DFT results

When LaAgOS [P3m1] (+1.6% biaxial strain in the (0001) plane, other dimensions held) is calculated with PET-OMat-S (machine-learned potential), the energy relative to the unstrained cell is 7.588 meV/atom and the mean in-plane stress, positive in tension is 3.290 GPa. When Sn<sub>2</sub>OF<sub>2</sub> [C2/m] (biaxially strained by +1% in the (001) plane) is calculated with rev-vdW-DF2, the energy relative to the unstrained cell is 0.005 meV/atom and the mean in-plane stress, positive in tension is 0.311 GPa. We ran PET-OMAD-S+D3(BJ) (machine-learned potential) on GaInSb<sub>2</sub> [P3m1] (uniaxial strain ε = -3% along [0001]) and found that its energy relative to the unstrained cell is 6.594 meV/atom and its uniaxial stress, positive in tension is -2.367 GPa. When CdZnO<sub>2</sub> [Cm] (biaxially strained by +2% in the (010) plane) is calculated with PET-OMAD-S (machine-learned potential), the energy relative to the unstrained cell is 4.812 meV/atom and the mean in-plane stress, positive in tension is 2.917 GPa. When CoFeB<sub>2</sub> [I-4m2] (uniaxial strain ε = +1% along [100]) is calculated with MACE-MPA-0 (machine-learned potential), the energy relative to the unstrained cell is 0.503 meV/atom and the uniaxial stress, positive in tension is 2.067 GPa. When ThCoGa4 [Cmcm] (-4.5% uniaxial strain along [001], other dimensions held) is calculated with PET-OMat-S (machine-learned potential), the energy relative to the unstrained cell is 19.35 meV/atom and the uniaxial stress, positive in tension is -7.968 GPa. When B1 rubidium fluoride (biaxially strained by -2% in the (110) plane) is calculated with PET-MAD-S 1.6 (machine-learned potential), the energy relative to the unstrained cell is 3.115 meV/atom and the mean in-plane stress, positive in tension is -1.096 GPa. We ran GFN1-xTB (tight binding) on InGaAlP3 [Imm2] (+3% biaxial strain in the (001) plane) and found that its energy relative to the unstrained cell is 11.38 meV/atom and its mean in-plane stress, positive in tension is 2.553 GPa. We ran PET-OMat-S (machine-learned potential) on RhRu<sub>5</sub> [Pmm2] (biaxially strained by -1% in the (001) plane) and found that its energy relative to the unstrained cell is 5.287 meV/atom and its mean in-plane stress, positive in tension is -6.307 GPa. We ran DFT-r2SCAN on AlIn<sub>7</sub>N<sub>8</sub> [Pm] (biaxially strained by -0.5% in the (001) plane) and found that its energy relative to the unstrained cell is 0.770 meV/atom and its mean in-plane stress, positive in tension is -1.426 GPa. When Tl<sub>2</sub>GeCl<sub>3</sub>I<sub>3</sub> [R3m] (biaxially strained by -1.5% in the (0001) plane) is calculated with rev-vdW-DF2, the energy relative to the unstrained cell is 1.837 meV/atom and the mean in-plane stress, positive in tension is -0.532 GPa. When W<sub>6</sub>Ta [C2/m] ((001) plane strained biaxially by -3.6%, remaining dimensions unchanged) is calculated with EAM (force field), the energy relative to the unstrained cell is 95.63 meV/atom and the mean in-plane stress, positive in tension is -28.52 GPa. We ran PET-OMat-S (machine-learned potential) on wurtzite lithium iodide (biaxially strained by -1.2% in the (0001) plane) and found that its energy relative to the unstrained cell is 0.754 meV/atom and its mean in-plane stress, positive in tension is -0.308 GPa. When W<sub>3</sub>Ge<sub>2</sub>Si<sub>4</sub> [Fmm2] ((010) plane strained biaxially by +1.6%, remaining dimensions unchanged) is calculated with DFT-r2SCAN, the energy relative to the unstrained cell is 12.22 meV/atom and the mean in-plane stress, positive in tension is 8.504 GPa. We ran GFN1-xTB (tight binding) on SnSi<sub>4</sub>C<sub>5</sub> [P3m1] ((0001) plane strained biaxially by +1.6%, remaining dimensions unchanged) and found that its energy relative to the unstrained cell is 9.440 meV/atom and its mean in-plane stress, positive in tension is 7.809 GPa. We ran DFT-r2SCAN on PdSr<sub>2</sub>O<sub>3</sub> [Immm] (biaxially strained by -0.75% in the (100) plane) and found that its energy relative to the unstrained cell is 1.855 meV/atom and its mean in-plane stress, positive in tension is -2.416 GPa. When tetragonal tin(II) fluoride ((001) plane strained biaxially by +2%, remaining dimensions unchanged) is calculated with DFT-PBEsol, the energy relative to the unstrained cell is 0.578 meV/atom and the mean in-plane stress, positive in tension is 0.820 GPa. When SnWTe4 [P-6m2] (+1.5% biaxial strain in the (0001) plane) is calculated with rev-vdW-DF2 (remark: doubtful), the energy relative to the unstrained cell is 4.333 meV/atom. When tsumoite (bismuth monotelluride) (biaxially strained by +0.8% in the (0001) plane) is calculated with GFN1-xTB (tight binding), the energy relative to the unstrained cell is 0.620 meV/atom and the mean in-plane stress, positive in tension is 0.395 GPa. When In<sub>2</sub>CdMg<sub>2</sub>SiO<sub>8</sub> [Cm] (biaxially strained by -1.6% in the (001) plane) is calculated with PET-OMAD-S (machine-learned potential), the energy relative to the unstrained cell is 4.239 meV/atom and the mean in-plane stress, positive in tension is -3.558 GPa. When VTiN<sub>2</sub> [Pmm2] (biaxially strained by +1% in the (010) plane) is calculated with PET-MAD-S 1.6 (machine-learned potential), the energy relative to the unstrained cell is 3.677 meV/atom and the mean in-plane stress, positive in tension is 6.623 GPa. When Cu<sub>3</sub>Ba<sub>2</sub>LuO<sub>6</sub> [P4/mmm] (biaxially strained by -0.8% in the (001) plane) is calculated with DFT-r2SCAN, the energy relative to the unstrained cell is 1.769 meV/atom and the mean in-plane stress, positive in tension is -2.559 GPa. When SnSi<sub>3</sub>C<sub>4</sub> [P3m1] (biaxially strained by +1.5% in the (0001) plane) is calculated with GFN1-xTB (tight binding), the energy relative to the unstrained cell is 7.883 meV/atom and the mean in-plane stress, positive in tension is 6.973 GPa. When Mo<sub>3</sub>WSe<sub>8</sub> [P-6m2] (uniaxial strain ε = +1% along [1-100]) is calculated with PET-MAD-S 1.6+D3(BJ) (machine-learned potential), the energy relative to the unstrained cell is 1.052 meV/atom and the uniaxial stress, positive in tension is 1.607 GPa. We ran optB88-vdW on Cd<sub>2</sub>SeTe [P-4m2] (biaxially strained by +1% in the (001) plane) and found that its energy relative to the unstrained cell is 0.706 meV/atom and its mean in-plane stress, positive in tension is 0.337 GPa. When Pt<sub>2</sub>LaB [P6<sub>2</sub>22] (biaxially strained by +3% in the (0001) plane) is calculated with PET-OMAD-S (machine-learned potential), the energy relative to the unstrained cell is 15.01 meV/atom and the mean in-plane stress, positive in tension is 4.404 GPa. We ran MACE-MPA-0 (machine-learned potential) on Y<sub>2</sub>GeSiO<sub>7</sub> [Cm] ((010) plane strained biaxially by +1.5%, remaining dimensions unchanged) and found that its energy relative to the unstrained cell is 5.801 meV/atom and its mean in-plane stress, positive in tension is 4.302 GPa. When Bi<sub>2</sub>Mg<sub>2</sub>Sr [P-3m1] (uniaxial strain ε = -2.4% along [11-20]) is calculated with PET-OMAD-S+D3(BJ) (machine-learned potential), the energy relative to the unstrained cell is 3.028 meV/atom and the uniaxial stress, positive in tension is -1.346 GPa. We ran EAM (force field) on AlNiCoFe [P4mm] (strained +3% in shear between [100] and [001]) and found that its energy relative to the unstrained cell is 3.069 meV/atom and its shear stress is 2.655 GPa. When AlTb<sub>3</sub> [Pm-3m] (uniaxial strain ε = -2% along [111]) is calculated with SevenNet-0 (machine-learned potential), the energy relative to the unstrained cell is 1.277 meV/atom and the uniaxial stress, positive in tension is -0.772 GPa. When Nb<sub>4</sub>CN<sub>3</sub> [Cmmm] (strained +1.12% in shear between [001] and [010]) is calculated with SevenNet-0 (machine-learned potential), the energy relative to the unstrained cell is 0.207 meV/atom and the shear stress is 0.530 GPa. When Cd<sub>2</sub>HgS<sub>2</sub>Se [P3m1] (biaxially strained by -2.4% in the (0001) plane) is calculated with DFT-PBEsol, the energy relative to the unstrained cell is 9.251 meV/atom and the mean in-plane stress, positive in tension is -2.281 GPa.